First-principles data

| Compound | Space group | System | lab value | Functional | EA [eV] |
|---|---|---|---|---|---|
| AgCl | P6$_3$mc, no. 186 | (10$\bar{1}$0) face, 3.6 Å thick film | AgCl (Fm-3m): electron affinity = 3 eV | HSE06@PBE | 3.3 |